First-principles data

gaseous C6F14, name: perfluorohexane
functional: r²SCAN-D4//ωB97X-D3(BJ)
remark: this method's mean absolute error is over its lab check's limit
vertical ionization potential: 11.26 eV

2H-MoSe2 (P63/mmc) with Nb on 4.17% of the Mo sites (6.7×10²⁰ cm⁻³), bulk layered crystal, periodic array of neutral dopants, at the undoped r2SCAN+rVV10 lattice, no spin-orbit coupling
functional: LAK on r²SCAN+rVV10 geometries
remark: not checked against measurements
computed band gap Eg of the undoped host: 1.062 eV

gas-phase CdH homolysis to Cd and H
functional: r²SCAN-D4//ωB97X-D3(BJ)
remark: not checked against measurements
BDE at 0 K: 0.92 eV

an isolated pair of neutral Ti and Nb atoms, lowest electronic state found
functional: scalar-relativistic r²SCAN
HOMO eigenvalue at an interatomic distance of 0.25 Å: -5.28 eV
HOMO eigenvalue at an interatomic distance of 0.3 Å: -5.67 eV
HOMO eigenvalue at an interatomic distance of 0.35 Å: -5.28 eV
HOMO eigenvalue at an interatomic distance of 0.4 Å: -4.77 eV
HOMO eigenvalue at an interatomic distance of 0.45 Å: -5.17 eV
HOMO eigenvalue at an interatomic distance of 0.5 Å: -4.04 eV